r2SCAN run on ZnMgSi2O6 [No. 15] finished: formation energy from the elements = -2.77 eV atom⁻¹
G0W0@r2SCAN (with r2SCAN's spin-orbit coupling added) run on NbAcO4 [No. 88] finished: calculated direct QP gap (G₀W₀+SOC) = 6.70 eV, calculated minimum direct gap minus fundamental gap from G0W0 with spin-orbit coupling = 0.04 eV
r2SCAN run on ordered Mg0.5Zn0.5As2 [No. 22] finished: effective electron mass mn* in the direction of lowest mass = 0.17 m_0, largest principal value of the conduction-band effective mass tensor = 0.28 m_0, electron density-of-states effective mass = 0.22 m_0, energy separation to the next conduction band at the CBM = 0.35 eV, minimum CB to CB+1 separation ΔE_min around the CBM = 0.25 eV, smallest principal effective mass of holes = 0.20 m_0
HSE06 run on InYCs2Br6 [No. 14] finished: calculated bandgap energy = 3.73 eV